{"compound": "TiAuIn2", "space_group": "P4/mmm", "system": "-2.4% uniaxial strain along [001]", "method": "HSE06", "DOS near E_F (about ±0.2 eV) [states/eV per atom]": 0.431, "average electron speed at the Fermi level [10⁵ m/s]": 5.257, "elastic strain energy [meV per atom]": 3.657, "uniaxial stress σ (positive in tension) [GPa]": -2.797}
{"compound": "tetragonal YNi2GeP", "space_group": "I4mm", "method": "vdW-DF3-opt1", "DOS near E_F (about ±0.2 eV) [states/eV per atom]": 0.444}
{"compound": "MgIrP", "space_group": "P-6m2", "method": "HSE06", "DOS near E_F (about ±0.2 eV) [states/eV per atom]": 0.376}
{"compound": "V3B2", "space_group": "P4/mbm", "method": "SOGGA", "DOS near E_F (about ±0.2 eV) [states/eV per atom]": 0.364}
{"compound": "monoclinic intermetallic AgZnBi", "space_group": "C2/m", "method": "N12", "remark": "doubtful", "DOS near E_F (about ±0.2 eV) [states/eV per atom]": 0.270}
{"compound": "tetragonal intermetallic Rh4TiAl5", "space_group": "P4/mmm", "method": "rev-vdW-DF2", "DOS near E_F (about ±0.2 eV) [states/eV per atom]": 0.338}
{"compound": "Ga4BP4Sb", "space_group": "R3m", "system": "at 9 GPa", "method": "PBEsol", "DOS near E_F (about ±0.2 eV) [states/eV per atom]": 0.122}
{"compound": "cubic CaCo3B (calcium cobalt boride)", "space_group": "Pm-3m", "method": "r2SCAN+rVV10", "DOS near E_F (about ±0.2 eV) [states/eV per atom]": 0.482, "DOS spin polarization near E_F [%]": -12.42, "highest spin magnetic moment among all atomic sites [μB]": 1.553}
{"compound": "cubic intermetallic TiMo2Ru", "space_group": "F-43m", "system": "at 9 GPa", "method": "HSE06", "remark": "doubtful", "DOS near E_F (about ±0.2 eV) [states/eV per atom]": 0.281}
{"compound": "cubic ScAgCuSi (scandium silver copper silicide)", "space_group": "F-43m", "system": "on the lattice of ScAgCuAl", "method": "rMS-RPBEl", "DOS near E_F (about ±0.2 eV) [states/eV per atom]": 0.331, "average electron speed at the Fermi level [10⁵ m/s]": 7.522}
{"compound": "Ba5In", "space_group": "P4/mmm", "system": "+2.4% biaxial strain in the (100) plane, other dimensions held", "method": "r²SCAN", "DOS near E_F (about ±0.2 eV) [states/eV per atom]": 1.430, "elastic strain energy [meV per atom]": 5.015, "direction-averaged in-plane stress σ_ip (positive for tension) [GPa]": 0.591}
{"compound": "cubic CoPtSi (cobalt platinum silicide)", "space_group": "F-43m", "system": "on the lattice of IrPtSi", "method": "r²SCAN", "DOS near E_F (about ±0.2 eV) [states/eV per atom]": 0.486, "average electron speed at the Fermi level [10⁵ m/s]": 5.767, "DOS spin polarization near E_F [%]": -51.05, "highest spin magnetic moment among all atomic sites [μB]": 0.580}
{"compound": "tetragonal Ti2IrNiCu2Al2", "space_group": "P-4m2", "method": "LDA", "DOS near E_F (about ±0.2 eV) [states/eV per atom]": 0.648}
{"compound": "orthorhombic intermetallic Zn2CuAl", "space_group": "Cmmm", "method": "r2SCAN+SOC", "DOS near E_F (about ±0.2 eV) [states/eV per atom]": 0.265, "average electron speed at the Fermi level [10⁵ m/s]": 10.69}
{"compound": "tetragonal HfTiNbN3 (hafnium titanium niobium nitride)", "space_group": "I4mm", "system": "at 3 GPa", "method": "OFR2", "DOS near E_F (about ±0.2 eV) [states/eV per atom]": 0.335}
{"compound": "V4C3", "space_group": "C2/m", "method": "WC", "DOS near E_F (about ±0.2 eV) [states/eV per atom]": 0.575}
{"compound": "Hf3ZrCN3", "space_group": "Pm-3m", "system": "+1.6% biaxial strain in the (110) plane, other dimensions held", "method": "LDA", "DOS near E_F (about ±0.2 eV) [states/eV per atom]": 0.286}
{"compound": "hexagonal intermetallic PtTiGa", "space_group": "P6_3/mmc", "method": "rev-vdW-DF2", "DOS near E_F (about ±0.2 eV) [states/eV per atom]": 1.048}
{"compound": "orthorhombic CaMgAgAuCd", "space_group": "C222_1", "method": "PBEsol", "DOS near E_F (about ±0.2 eV) [states/eV per atom]": 0.492}
{"compound": "La4Se3S", "space_group": "Pm-3m", "method": "PBEsol", "remark": "doubtful: the k-mesh, or the interpolation on it, may be too coarse", "DOS near E_F (about ±0.2 eV) [states/eV per atom]": 0.525}
{"compound": "orthorhombic La2AlSi2 (lanthanum aluminum silicide)", "space_group": "Immm", "system": "on the lattice of La2InSi2", "method": "r²SCAN", "DOS near E_F (about ±0.2 eV) [states/eV per atom]": 0.661, "unscreened plasma energy averaged over polarisation directions [eV]": 3.373, "directionally averaged resistivity–mean free path product [10⁻¹⁶ Ω m²]": 18.71}
{"compound": "tetragonal intermetallic Sc2IrSn", "space_group": "P4/mmm", "method": "HSE06", "DOS near E_F (about ±0.2 eV) [states/eV per atom]": 0.386}
{"compound": "trigonal Sn5Si2C", "space_group": "P3m1", "system": "at 2 GPa", "method": "r²SCAN", "DOS near E_F (about ±0.2 eV) [states/eV per atom]": 0.181}
{"compound": "orthorhombic intermetallic NbMoCuAl5", "space_group": "Pmm2", "method": "vdW-DF", "DOS near E_F (about ±0.2 eV) [states/eV per atom]": 0.336}
{"compound": "Zr2WAu", "space_group": "Fm-3m", "method": "MS-B86bl", "DOS near E_F (about ±0.2 eV) [states/eV per atom]": 0.768, "average electron speed at the Fermi level [10⁵ m/s]": 4.094}
{"compound": "orthorhombic intermetallic WNi2", "space_group": "Immm", "system": "+1% biaxial strain in the (001) plane", "method": "r²SCAN", "DOS near E_F (about ±0.2 eV) [states/eV per atom]": 0.570, "average electron speed at the Fermi level [10⁵ m/s]": 4.406, "elastic strain energy [meV per atom]": 3.940, "direction-averaged in-plane stress σ_ip (positive for tension) [GPa]": 5.104}
{"compound": "tetragonal intermetallic Nb3Ru4Cu", "space_group": "I4/mmm", "method": "MS-B86bl", "DOS near E_F (about ±0.2 eV) [states/eV per atom]": 0.300}
{"compound": "HfGa2", "space_group": "Cmcm", "method": "TM", "DOS near E_F (about ±0.2 eV) [states/eV per atom]": 0.508}
{"compound": "cubic Cu6BSn2", "space_group": "Fm-3m", "method": "r²SCAN", "remark": "doubtful", "DOS near E_F (about ±0.2 eV) [states/eV per atom]": 0.330}
{"compound": "hexagonal ordered ZrPtGa0.5Al0.5", "space_group": "P-6m2", "method": "PBEsol", "DOS near E_F (about ±0.2 eV) [states/eV per atom]": 0.535, "unscreened plasma energy averaged over polarisation directions [eV]": 5.582, "Drude ħω_p (ab-plane component) [eV]": 3.751, "Drude plasma frequency for light polarized along c [eV]": 8.084, "directionally averaged resistivity–mean free path product [10⁻¹⁶ Ω m²]": 9.721, "(ρλ)_ab [10⁻¹⁶ Ω m²]": 20.53}
{"compound": "rhombohedral BiAsSeTe2", "space_group": "R-3m", "system": "on the lattice of BiSbSeTe2", "method": "rVV10", "DOS near E_F (about ±0.2 eV) [states/eV per atom]": 0.052}
{"compound": "trigonal intermetallic NiAuAgIn2", "space_group": "P3m1", "method": "r²SCAN", "DOS near E_F (about ±0.2 eV) [states/eV per atom]": 0.454}